Calculated properties

We ran PBEsol ΔSCF on r²SCAN geometries on Ti at the B position (TiB) in cubic boron monoarsenide (charge +1, atom: As with 3 B at 2.03 to 2.11 Å and 1 Ti at 2.33 Å, 2.3 Å from the defect) (remark: such values missed their lab check) and found that its change in arsenic 3d binding energy from its perfect-crystal value is -0.03 eV.
We ran r²SCAN ΔSCF on HSE06 geometries on an As atom (bonded to 2 Ga at 2.42 to 2.49 Å and 2 In at 2.64 to 2.66 Å; 4.0 Å from the defect's centre; 7.8 Å into the In0.5Ga0.5As from the interface) at an As vacancy (charge +1; 7.9 Å into the In0.5Ga0.5As from the interface) in a stack of Al2O3 on cation-terminated In0.5Ga0.5As(001) (remark: atoms' shifts narrowly missed their lab check; one small model of the interface; the alloy is an ordered stand-in) and found that its As 3d XPS peak shift towards higher binding energy from the mean peak position inside defect-free In0.5Ga0.5As is 0.40 eV.
We ran HSE06 ΔSCF on r²SCAN geometries on a pair made of an interstitial H atom and a Ga vacancy defect (H_{i}–Vac_{Ga}) in zinc-blende gallium(III) arsenide (charge -2, atom: As with 3 Ga at 2.41 to 2.42 Å, 2.2 Å from the defect) (remark: such values missed their lab check; one k-point can split like atoms by about 0.3 eV) and found that its change in arsenic 3d binding energy from its perfect-crystal value is -1.15 eV.
We ran r²SCAN ΔSCF on O at the As position (OAs) in CuAu-I ordered InGaAs2 (P-4m2, no. 115) (In and Ga in alternate (001) planes (the real alloy is mostly random), charge +1, atom: As with 2 Ga at 2.41 to 2.49 Å and 2 In at 2.64 to 2.66 Å, 4.6 Å from the defect) (remark: such values missed their lab check; one k-point can split like atoms by about 0.3 eV) and found that its change in arsenic 3d binding energy from its perfect-crystal value is 0.38 eV, its As 3d initial-state CLS vs. defect-free bulk is 0.37 eV and its final-state term of the As 3d CLS (referenced to the defect-free bulk) is 0.01 eV.
We ran PBEsol ΔSCF on r²SCAN geometries on a vacancy of As in zinc-blende AlAs (F-43m) (charge +1, atom: As with 4 Al at 2.45 to 2.49 Å, 4.0 Å from the defect) (remark: such values missed their lab check) and found that its change in arsenic 3d binding energy from its perfect-crystal value is 0.30 eV.
We ran HSE06 ΔSCF on an As atom (bonded to 1 Al at 2.48 Å, 1 Ga at 2.49 Å and 2 In at 2.62 Å; 0.7 Å into the In0.5Ga0.5As from the interface) in a stack of pseudomorphic In0.5Al0.5As/In0.5Ga0.5As(001) (remark: atoms' shifts narrowly missed their lab check; one small model of the interface; the alloy is an ordered stand-in) and found that its As 3d XPS peak shift toward higher binding energy from the average position inside the In0.5Ga0.5As is -0.03 eV.
When a pair made of a substitutional P dopant and a substitutional As dopant (PGe–AsGe) in germanium-I (at the measured lattice, charge 0, atom: As with 3 Ge at 2.47 Å, part of the defect) is calculated with PBEsol ΔSCF on r²SCAN geometries (remark: such values missed their lab check; one k-point can split like atoms by about 0.3 eV; less sure, as charge may have moved towards the hole), the ΔE_B(As 3d) relative to As_Ge (q = +1) is -0.89 eV.
When an As atom (bonded to 4 Ga at 2.38 to 2.44 Å; 2.2 Å into the GaAs from the interface) in a stack of HfO2/GaAs(001) stack (Ga-terminated substrate) is calculated with HSE06 ΔSCF (remark: atoms' shifts narrowly missed their lab check; one small model of the interface), the As 3d XPS peak shift toward higher binding energy from the average position inside the GaAs is -0.22 eV.
When a pair made of an interstitial H atom and As at the Si position (H_{i}–As_{Si}) in α-quartz silicon dioxide (charge 0, atom: As with 3 O at 1.77 to 1.79 Å, part of the defect) is calculated with PBEsol ΔSCF on r²SCAN geometries (remark: such values missed their lab check), the ΔE_B(As 3d) relative to As_Si (q = +1) is -2.90 eV.
We ran HSE06 ΔSCF on r²SCAN geometries on a pair made of a substitutional C dopant and a substitutional As dopant (CSi–AsSi) in diamond cubic elemental silicon (charge -1, atom: As with 3 Si at 2.38 to 2.39 Å and 1 C at 3.02 Å, part of the defect) (remark: such values missed their lab check; one k-point can split like atoms by about 0.3 eV) and found that its ΔE_B(As 3d) relative to As_Si (q = +1) is -1.64 eV.